First-principles data

## stannite Cu2ZnGeSe4 in I-42m, no. 121, Cr substituting for Ge, site fraction 1/4
HSE06 results
calculated widest band gap in the vicinity of the Fermi level: 0.513 eV
calculated electronic gap between occupied and empty levels: 0.513 eV
net spin magnetic moment per cell: 2 μ_B
maximum atom-resolved spin moment: 2.857 μ_B
measured: undoped Cu2ZnGeSe4 (phase not stated): band gap 1.63 eV (direct)

## Sc10Sb3Te3 in P-62m, no. 189, I substituting for Te, site fraction 1/6
PBEsol results
electronic density of states near the Fermi level (within about 0.4 eV): 0.799 states/eV per atom

## imiterite Ag2HgS2, (100)-oriented surface, t_film = 11.6 Å
PBEsol results
conduction band minimum below the vacuum level: 4.87 eV

## SrMgRh4 in F-43m, no. 216
PET-OMat-S (machine-learned potential) results
E_f: -0.20 eV per atom

## VMo2CrN4 in P-6m2, no. 187, (11-20)-oriented surface, t_film = 6.9 Å
mBEEF results
remark: doubtful: it includes the strain energy of another functional's geometry
surface energy: 2.52 J/m²

## Co2Pd3Ni in P3m1, no. 156, (11-20)-oriented surface, t_film = 5.3 Å
HSE06 results
calculated electronic band gap: 0.00 eV

## PtPd6Au2 in C2/m, no. 12, (100)-oriented surface, t_film = 4.2 Å
EAM (force field) results
surface energy: 1.68 J/m²

## Sn2Ge2Se3Te in Pm, no. 6, I substituting for Te (3-fold site), site fraction 1/4
r2SCAN+rVV10 results
lattice parameter along the a axis: 9.320 angstrom
lattice parameter b: 4.003 angstrom
cell length c: 11.41 angstrom
average distance from the impurity site to the 3 nearest atoms: 3.088 angstrom
change in average atomic volume: -0.320 %